Calculated properties

CaH2At2 (space group C2/m) / r2SCAN+rVV10 / mean atomic volume: 32.0 Å3/atom